rev-vdW-DF2 run on Ru_Ir in IrSi(011) (Si-terminated, site depth 3.5 Å), b < a < c setting (remark: this method missed its lab check on pure metals) finished: substitution energy (Ru taken from solid Ru, Ir returned to solid Ir) = 0.35 eV
DFT-r2SCAN run on a-InGaZnO₄, O atom (bonded to 1 In, 1 Ga and 1 Zn; 1.58 Å from the defect) at interstitial H (charge -1; as a hydroxyl; nearest metals Zn at 2.2 Å, Ga at 2.2 Å, Ga at 2.6 Å, Zn at 2.8 Å and In at 3.1 Å) (remark: not checked against measurements; a learned potential made the glass; metals trap two of the electrons, and in HSE06 such forms are almost never as stable as charge +1; includes a lasting rearrangement of the glass; without the cell's charged background, about 0.2 eV higher per unit of positive charge; with the core hole its sign may differ) finished: initial-state O 1s binding-energy shift (relative to its element's mean in the defect-free film) = 0.22 eV, initial-state O 1s binding-energy shift (relative to the same atom without the defect) = -0.06 eV
r2SCAN+rVV10 on r2SCAN geometries run on rearranged form of amorphous SiO2 with F, one impact of a neutral 25 eV H atom, incident along the normal, aimed at a point 0.1 Å from the highest Si atom, on a line that passes 0.89 Å from F 0.8 Å above the top and 0.10 Å from Si 0.4 Å below the top, slab at 0 K, at the moment of the greatest force on the projectile (remark: not checked against measurements; one trajectory, not a mean; a learned potential made the glass) finished: potential energy (relative to the slab at rest and the projectile far away) = 18.67 eV
DD-RSH-CAM run on ordered Ge₀.₂₅Si₀.₇₅ (space group P-4m2), substitutional Au on the Ge site (Au(Ge)), ordered phase of the alloy (remark: spin-orbit coupling matters here, and is left out; less sure for a partly filled d or f shell; this method missed its lab check) finished: transition level above valence band (+1/0) = 0.31 eV, transition level below conduction band (+1/0) = 0.59 eV, transition level above valence band (0/-1) = 0.56 eV, transition level below conduction band (0/-1) = 0.33 eV
PBE0-D3(BJ)/SMD//B3LYP-D4 run on the aqueous reaction CH3C(O)OOH + Ge(OH)(GeH3)(SiH3)2 → CH3COOH + Ge(OH)(SiH3)2(OGeH3), undissociated molecules at 1 mol/L in pure water, no explicit solvent (remark: checked against only a few measurements) finished: Gibbs energy of reaction at 25 °C = -343.3 kJ/mol
optB88-vdW//r2SCAN+rVV10 run on W (110), bare, (diisopropylamino)silane adsorbed on a full inhibitor layer of (dimethylamino)trimethylsilane (bound by SiMe3(NMe2) → SiC5H14N* + ½ H2; 2.0 per nm²), less one molecule per cell,, A = 1.48 nm² per cell (remark: not checked against measurements) finished: molecular adsorption energy (negative if bound) = -3.09 eV
r2SCAN on r2SCAN+rVV10 geometries run on clean RuAl(110) slab, surface Al atom (bonded to 6 Ru and 3 Al, and to N of the adsorbate; 0.1 Å above the adsorbate-free surface's top heavy atom) beside intact adsorbed NH, surface coverage 1.00 nm⁻² finished: Bader charge of Al (ground state) = 2.00 e, Bader charge of Al (with the core hole, counting its charge) = 0.89 e
r2SCAN+rVV10 run on amorphous Al₂O₃ with 7.2 OH groups/nm², N atom (bonded to 2 H and C, and to Al of the surface) of intact adsorbed tBuNH2, surface coverage 0.90 nm⁻² (remark: one small patch, and a learned potential made the glass; the surface is metastable, as it has a lower form) finished: bond length N-H = 1.02 Å, bond length N-C = 1.50 Å, bond length N-Al (to the surface) = 2.07 Å, height above the adsorbate-free surface's top heavy atom = 0.2 Å
HSE06-D3(BJ)//r2SCAN+rVV10 with a ωB97M-V cluster correction run on H-terminated 4H-SiC(0001) (one H per surface Si atom), etch step (*C)3SiH + HCl(g) → (*C)2SiHCl + *CH (HCl breaking the Si-C back bond), simulation cell of 0.98 nm² (remark: r2SCAN+rVV10 missed its lab check on barriers; on the hexagonally stacked one of this polytype's two terraces) finished: activation barrier (from the adsorbed state) = 2.87 eV, transition-state energy (relative to the separated reactants) = 2.75 eV, reverse barrier = 1.65 eV, overall barrier (largest rise from any state to a later one) = 2.87 eV
HSE06-D3(BJ)//r2SCAN+rVV10 with a ωB97M-V cluster correction run on Si(100)(2×1)-F, one F atop each dimer atom, etch step (*Si)2(*SiF)Si• + CF4(g) → (*Si)2(*SiF)SiF + CF3(g) (the dangling bond taking F from CF4), surface area of 1.18 nm² per cell (remark: r2SCAN+rVV10 missed its lab check on barriers; semilocal DFT tends to lower or remove radicals' barriers) finished: activation barrier (from the adsorbed state) = 1.54 eV, transition-state energy (relative to the separated reactants) = 1.38 eV, reverse barrier (from the adsorbed products) = 1.66 eV, overall barrier (largest rise from any state to a later one, desorption included) = 1.54 eV
PBEsol ΔSCF on r2SCAN+rVV10 geometries run on bare C54-phase TiSi₂(001), N atom (bonded to 2 C, and to Si and Ti of the surface) of intact adsorbed pyridine, surface coverage 0.64 nm⁻² (remark: its lab check passed, but had no case like this; the thin slab distorts; the surface is metastable, as it has a lower form) finished: core-level N 1s binding energy (from the Fermi level, calibrated to one measured line) = 398.94 eV
HSE06 band edges on the r2SCAN+rVV10 line-up run on wurtzite-phase AlN (0001) layer between two grounded Al-terminated CoAl (001) contacts, monodomain ferroelectric 8 cation layers thick, CsCl-type CoAl constrained to its in-plane lattice, abrupt interfaces (remark: this method missed its lab check) finished: electron barrier (interface that the polarization points away from) = 1.84 eV, electron barrier (interface that the polarization points toward) = 3.01 eV, hole barrier (interface that the polarization points away from) = 3.86 eV, hole barrier (interface that the polarization points toward) = 2.69 eV
DFT-r2SCAN run on HfZrO4 (space group Pc), Cu on Hf's site, net spin 2 μB at charge -1 and 1 μB at charge -2 (remark: such barriers missed their lab check, and real ones can be far lower) finished: Marcus capture barrier (electron capture at charge -1) = 1.65 eV
DD-PBE0 run on oxygen vacancy (V_O) in amorphous indium gallium zinc oxide with In:Ga:Zn = 2:1:3, averaged across sites (remark: a learned potential made the glass; not checked against measurements) finished: lowest single-hop barrier (charge +2, the vacancy moves) = 0.55 eV
rev-vdW-DF2//r2SCAN+rVV10 run on (100) surface of δ-ZnCl₂, vacancy left by removing a top Zn atom (originally bonded to 4 Cl) and 2 Cl, surface area of 1.82 nm² per cell (remark: not checked against measurements) finished: change in energy once the other metal atoms can change sites = -0.72 eV
DFT-r2SCAN run on the bcc Mo(110) / Zr-terminated CuAl2-type Zr2Si(110) junction, listed from the bottom up, matched at 10:3 surface cells, strained by up to 1.5%, close-packed rows parallel (remark: this method missed its lab check; an idealized interface) finished: work of adhesion (between the lower Mo and the upper Zr2Si) = 4.12 J/m²
PBEsol + non-self-consistent spin-orbit coupling on rescaled r2SCAN geometries run on Nb (space group Im-3m), free-standing [111] NW (diameter 1.24 nm), 19 atoms/cell, 300 K, I ∥ wire axis (remark: not checked against measurements; functionals differ widely on its moments) finished: ballistic conductance (Fermi level shifted by -0.2 eV) = 16.8 G₀, ballistic conductance (Fermi level shifted by -0.1 eV) = 16.4 G₀, ballistic conductance (Fermi level shifted by +0.1 eV) = 15.2 G₀, ballistic conductance (Fermi level shifted by +0.2 eV) = 15.1 G₀
optB88-vdW on rev-vdW-DF2 geometries run on bare Co(0001), ordered monolayer of the carboxylic acid C5H10O2 (R-COOH → RCOO* + ½ H2, R = butyl), 3.81 molecules per nm², 1 per cell (remark: not checked against measurements) finished: reaction energy per molecule (from the uncoated surface and the gas, negative if favourable) = -1.52 eV
optB88-vdW//rev-vdW-DF2 run on the reaction 5/8 WSi2(s) + WCl5(g) → 13/8 W(s) + 5/4 SiCl4(g) (remark: this method missed its lab check, putting depositions too far uphill) finished: electronic reaction energy = -2.42 eV, reaction free energy with each gas at 1 bar (200 °C) = -2.46 eV, reaction free energy with each gas at 1 bar (300 °C) = -2.46 eV, reaction free energy with each gas at 1 bar (400 °C) = -2.47 eV
RPBE-D3//r2SCAN+rVV10 run on benzotriazole adsorbed on hydroxylated monoclinic HfO2(-111), with 2.3 terminal OH and 2.3 bridging OH per nm², coverage 0.76 per nm², intact (remark: not checked against measurements) finished: adsorption energy (negative if bound) = -1.45 eV
ωB97X-D3(BJ) run on gas-phase reaction WCl5 + HOSiH2OSiH2OH → W(OSiH2OSiH2OH)Cl4 + HCl, path: proton relay through the neighboring OH; second reactant: a molecular model of a pair of neighbouring silanols; surface modeled: silica finished: activation entropy at 298 K and 1 bar (from separated reactants, doublet path) = -219.3 J/(mol K), zero-point contribution to the activation enthalpy (from separated reactants, doublet path) = 5.0 kJ/mol
DFT-HSE06 run on beta-Si3N4 (space group P63/m), C on N's site next to C on Si's site, charge 0, spin 1/2, on the N site with 3 Si at a mean 1.73 Å, about Cs symmetry, nucleus: C with 3 N at 1.53 to 1.54 Å and 1 C at 1.55 Å, part of the defect, 1.55 Å from the atom with the most spin finished: isotropic ¹³C hyperfine coupling a = -32.4 MHz, axial ¹³C hyperfine coupling b (A∥ = a + 2b) = 0.52 MHz, net spin on the atom (in its Voronoi cell) = -0.007 electrons, net s spin on the atom (in its PAW sphere) = -0.005 electrons, net p spin on the atom (in its PAW sphere) = -0.019 electrons
r2SCAN+rVV10 run on CH₄/(2×1)-O/Mo(110) with half a monolayer of threefold-site O, coverage 0.89 × 10¹⁴ cm⁻², molecular state finished: shortest nonbonded distance from adsorbate H to surface Mo = 3.17 Å, largest change in C-H bond length on adsorption = 0.005 Å
r2SCAN+rVV10 run on Al₀.₆₇Sc₀.₃₃N, layered hexagonal, buckling suppressed by constraint, Gd dopant on 2.08% of cation sites, zero external stress, random alloy modelled by one Al₃₁Sc₁₆GdN₄₈ SQS finished: effective coordination number of N = 4.5, mean bond length of N = 2.021 Å